Simulation summary

Mg2Au3Ga2 (space group No. 12); r2SCAN; bare plasma frequency ωpl 5.61 eV; rms band velocity at the Fermi level 9.76 ×10⁵ m/s; ρ0 × λ 16.1 ×10⁻¹⁶ Ω m²; minimum plasma frequency 3.50 eV; max. plasma freq. 6.89 eV; product of resistivity and electron mean free path along the most favourable axis 11.2 ×10⁻¹⁶ Ω m²
YIr2Al10 (space group No. 63); r2SCAN; bare plasma frequency ωpl 2.70 eV; rms band velocity at the Fermi level 3.84 ×10⁵ m/s; ρ0 × λ 28.3 ×10⁻¹⁶ Ω m²; minimum plasma frequency 2.37 eV; max. plasma freq. 2.93 eV; product of resistivity and electron mean free path along the most favourable axis 23.1 ×10⁻¹⁶ Ω m²
Y3Ag2Sn (space group No. 65); r2SCAN; bare plasma frequency ωpl 3.57 eV; rms band velocity at the Fermi level 3.88 ×10⁵ m/s; ρ0 × λ 16.0 ×10⁻¹⁶ Ω m²; minimum plasma frequency 3.46 eV; max. plasma freq. 3.64 eV; product of resistivity and electron mean free path along the most favourable axis 15.3 ×10⁻¹⁶ Ω m²
SrTaGe3 (space group P63/mmc); r2SCAN; bare plasma frequency ωpl 3.26 eV; rms band velocity at the Fermi level 6.10 ×10⁵ m/s; ρ0 × λ 29.6 ×10⁻¹⁶ Ω m²; minimum plasma frequency 2.85 eV; max. plasma freq. 3.45 eV; product of resistivity and electron mean free path along the most favourable axis 27.6 ×10⁻¹⁶ Ω m²
BaIn3Sn2 (space group No. 12); r2SCAN; bare plasma frequency ωpl 3.32 eV; rms band velocity at the Fermi level 6.24 ×10⁵ m/s; ρ0 × λ 29.7 ×10⁻¹⁶ Ω m²; minimum plasma frequency 2.32 eV; max. plasma freq. 4.36 eV; product of resistivity and electron mean free path along the most favourable axis 18.8 ×10⁻¹⁶ Ω m²
La2MnNi9 (space group P4/mmm); r2SCAN; bare plasma frequency ωpl 3.21 eV; rms band velocity at the Fermi level 2.90 ×10⁵ m/s; ρ0 × λ 16.6 ×10⁻¹⁶ Ω m²; minimum plasma frequency 2.36 eV; max. plasma freq. 3.56 eV; product of resistivity and electron mean free path along the most favourable axis 13.5 ×10⁻¹⁶ Ω m²
Sc3GeTe2 (space group No. 70); r2SCAN; bare plasma frequency ωpl 2.92 eV; rms band velocity at the Fermi level 4.33 ×10⁵ m/s; ρ0 × λ 26.2 ×10⁻¹⁶ Ω m²; minimum plasma frequency 2.84 eV; max. plasma freq. 2.98 eV; product of resistivity and electron mean free path along the most favourable axis 24.7 ×10⁻¹⁶ Ω m²
ZrPo (space group No. 194); r2SCAN; bare plasma frequency ωpl 2.62 eV; rms band velocity at the Fermi level 4.60 ×10⁵ m/s; ρ0 × λ 36.6 ×10⁻¹⁶ Ω m²; minimum plasma frequency 2.56 eV; max. plasma freq. 2.74 eV; product of resistivity and electron mean free path along the most favourable axis 35.2 ×10⁻¹⁶ Ω m²